rSCAN predicts that LaRbS2 [R3m] has an E_form of -2.14 eV/atom.

r²SCAN+D4 gives AlGaIn2As4 [P3m1] (remark: doubtful: it includes the strain energy of another functional's geometry) an E_form of -0.41 eV/atom.